Calculated properties

crystal	space group	case	functional	proportion of sulfur p states at the top of the valence band of a free-standing single layer [%]	As s contribution to the monolayer conduction band minimum [%]	As p contribution to the monolayer conduction band minimum [%]	Nb s contribution to the monolayer conduction band minimum [%]	contribution of niobium d orbitals to the bottom of the conduction band of an isolated single layer [%]	S s contribution to the monolayer conduction band minimum [%]
Nb₂AsS₁₀	P2₁2₁2	orbitals: As Nb S	r2SCAN+D4	28	18	4	0.00	16	2